free-standing (001) slab of tetragonal (P42/nmc) Hf₀.₅Zr₀.₅O₂ with 6 cation layers, cations ordered in alternating Hf and Zr planes, 1 H₂O added to each face of the 26 Å² surface cell, Miller indices for a 3.6 × 3.6 × 5.2 Å cell / r2SCAN+rVV10 (remark: not checked against measurements; the film left that phase as it relaxed, and what it became depends on the search; sensitive to the arrangement of H) / absolute vacuum-level difference between the two surfaces 0.20 eV
unsupported (100) nanosheet of 6 cation layers taken from the θ polymorph of Al₂O₃ (C2/m), hkl for a 11.8 × 2.9 × 5.6 Å cell, 2×1 in-plane cell, +2 H₂O per face per 33 Å² / PBEsol on r2SCAN+rVV10 geometries (remark: not checked against measurements; sensitive to the arrangement of H) / absolute vacuum-level difference between the two surfaces 0.00 eV
a free-standing (111) film of 5 cation layers cut from monoclinic (P21/c) ZrO2, with 4 HF taken up on each face per 49 Å² cell / r2SCAN+rVV10 (remark: not checked against measurements; sensitive to the arrangement of H) / absolute vacuum-level difference between the two surfaces 0.00 eV / ΔIP vs. bare film (bulk VBM reference, mean of both surfaces) 0.66 eV
m-HfO₂ (011) slab in vacuum (P21/c, 8 cation layers), NH substituted for O on both faces, 3 per face per 37 Å² cell / r2SCAN+rVV10 (remark: not checked against measurements; sensitive to the arrangement of H) / absolute vacuum-level difference between the two surfaces 0.01 eV / ΔIP vs. bare film (bulk VBM reference, mean of both surfaces) -0.75 eV